formula & symmetry & system & functional & result \\
\hline
monoclinic hafnium oxide & P2$_{1}$/c, no. 14 & Zr atom occupying a Hf lattice site, uncharged & HSE06 & d(Zr–O) for the 5th nearest O atom 2.17 angstrom; Zr–O stretching force constant for the 5th nearest O atom 3.4 eV/Å²; d(Zr–O) for the 6th nearest O atom 2.24 angstrom; Zr–O stretching force constant for the 6th nearest O atom 1.4 eV/Å²; d(Zr–O) for the 7th nearest O atom 2.25 angstrom; Zr–O stretching force constant for the 7th nearest O atom 0.0 eV/Å² \\
β-gallium oxide & C2/m, no. 12 & Zr atom occupying a Ga lattice site, octahedral Ga site, +1 charge state & HSE06 & Zr-O bond length (2 nearest O atoms) 2.02 angstrom; Zr–O bond-stretching force constant (2 nearest O neighbours) 11.2 eV/Å²; Zr–O distance (3rd nearest O atom) 2.04 angstrom; spring constant for stretching between zirconium and the 3rd closest oxygen atom 9.6 eV/Å²; d(Zr–O) for the 4th nearest O atom 2.12 angstrom; Zr–O stretching force constant for the 4th nearest O atom 5.9 eV/Å² \\
baddeleyite (zirconia) & - & - & r2SCAN & shortest Zr–O interatomic distance 2.06 angstrom; bond-stretching force constant k between Zr and its nearest O neighbor 6.4 eV/Å²; interatomic distance r_Zr–O (2nd nearest O) 2.07 angstrom; bond-stretching force constant between zirconium and its 2nd closest oxygen atom 5.7 eV/Å²; Zr–O distance (3rd nearest O atom) 2.15 angstrom; spring constant for stretching between zirconium and the 3rd closest oxygen atom 3.5 eV/Å² \\
rhombohedral indium gallium zinc oxide (ZnInGaO$_{4}$) & R3m, no. 160 & Zr atom occupying an In lattice site, ordered structure, +1 charge state & r2SCAN & Zr-O bond length (3 nearest O atoms) 2.11 angstrom; Zr–O bond-stretching force constant (3 nearest O neighbours) 5.9 eV/Å²; d(Zr–O) for the 4th–6th nearest O atoms 2.18 angstrom; k$_{stretch}$(Zr–O) for the 4th–6th nearest O 2.6 eV/Å²; d(Zr–O) for the 7th nearest O atom 2.60 angstrom; Zr–O stretching force constant for the 7th nearest O atom -2.2 eV/Å² \\